Computed values

PBEsol run on Sc3Pd2Zn7 (C2/m), nickel-on-palladium substitution (Ni_Pd), 1 of 6 replaced finished: substitutional energy = 0.75 eV